[GGA-PBE] ZrSeTe, nanosheet: electronic DOS in a window of about ±0.2 eV centered on the Fermi energy = 0.205 states/eV per atom, average in-plane Young's modulus Y2D = 49.20 N/m
[GGA-PBEsol] Sr2MnS4 [I4/mmm, no. 139], (001)-plane biaxial strain: +1.2%: mean atomic volume = 22.0 Å³/atom
[GGA-PBEsol] α-MnS [Fm-3m, no. 225] (remark: not the ground state): formation enthalpy = -0.47 eV per atom; vs expt.: formation enthalpy = -51.2 kcal/mol (α, 298 K)
[SevenNet-0 (machine-learned potential)] RuCo2PtAl4 [Cmmm, no. 65]: bulk elastic modulus = 194 GPa